DFT results

With ωB97M(2) with measured sublimation enthalpies, we obtain for the reaction RuCp2(g) → Ru(s) + 5 C2H2(g) (remark: the same calculation in ωB97M-V missed its lab check) a reaction enthalpy at 298 K of 10.21 eV.
Calculations on the reaction MoOF4(g) + 2/9 (CH3)3CNH2(g) → Mo(s) + 7/9 CF2O(g) + 1/9 CO2(g) + 1/9 N2(g) + 22/9 HF(g) with ωB97M(2) with measured sublimation enthalpies (remark: the same calculation in ωB97M-V missed its lab check) yield a reaction enthalpy at 298 K of 2.00 eV.